Zr₆SnC (space group R3̄) was studied in r2SCAN, where its formation energy per atom equals -0.4 eV per atom.
Within r2SCAN, Ta₂NiZn₃ (space group P6₃/mmc) is found to have a shear modulus of elasticity of 103 GPa, a modulus of elasticity of 260 GPa, a Poisson coefficient of 0.26, a theoretical density of 12.2 g/cc, a bulk modulus of 182 GPa and an A^U of 0.02.
RbPdCr₂O₈ (space group P3̄) was studied in r2SCAN, where its unsigned quadrupole coupling constant (QCC) of Cr equals 3.40 MHz and its highest Cr NQR frequency equals 1.72 MHz.
RbAuBr3 (space group C2/m) was studied in r²SCAN+rVV10, where its energy separation between the two highest valence bands equals 0.74 eV.
Within r2SCAN, HfCu₄Sn (space group F4̄3m) is found to have a principal component of the electric field gradient at the hafnium site of 0.00 ×10²¹ V/m², a principal component of the electric field gradient at the copper site of -5.01 ×10²¹ V/m², an electric field gradient asymmetry η at the copper nucleus of 0.00, an unsigned quadrupole coupling constant (QCC) of Cu of 26.7 MHz, a highest Cu NQR frequency of 13.3 MHz and a principal component of the electric field gradient at the tin site of 0.00 ×10²¹ V/m².
Cd₂Ga₃CrO₈ (space group R3̄m) was studied in r²SCAN+U, where its average spin moment per Cr atom including induced moments equals 3 μB.
Within r²SCAN+rVV10, LiY4BiS8 (space group R3m) is found to have an energy above the ground-state hull of 69 meV per atom, a cohesion energy of 5.22 eV per atom, a theoretical density of 3.79 g/cc and a formation energy with SOC of -1.897 eV per atom.
AgAu₄ (space group Immm) was studied in r2SCAN, where its λ at the reflectance dip equals 410 nm and its dip reflectance equals 38 %.